Computed values

MS2 gives B1 CrN (remark: in its own antiferromagnetic order) a magnetic moment per atom of 0.00 μB per atom. optB88-vdW predicts that ErAu2 in I4/mmm has a cell length a of 3.708 angstrom and a unit-cell edge length c of 8.992 angstrom. Experiment gives ErAu2 (I4/mmm) a = 3.665, c = 8.932 Å (CaC2 type). BLYP predicts that Co$_{2}$B in I4/mcm has an E$_{form}$ of -0.12 eV/atom. LC-ωPBE gives Li$_{2}$WO$_{3}$(TeO$_{3}$) in P2$_{1}$/c (r²SCAN-relaxed geometry) a theoretical band-gap energy of 10.20 eV. OFR2 gives NaLuS2 in R-3m a cell length a of 3.852 angstrom and a unit-cell edge length c of 19.639 angstrom. As measured, it has a = 3.885, c = 19.87 Å (α-NaFeO2 type, X-ray diffraction). r²SCAN gives Ag3CuS2 in I41/amd a cell length a of 8.537 angstrom and a unit-cell edge length c of 12.064 angstrom. Experimentally, it has a = 8.671, c = 11.757 Å (jalpaite, 298 K). vdW-DF3-opt2 gives Tl$_{3}$AsSe$_{3}$ in R3m an E$_{form}$ of -0.29 eV/atom. HSE06+D3 gives ThO2 in Fm-3m a theoretical direct band gap of 6.25 eV. As measured, it has a band gap of 5.75 eV.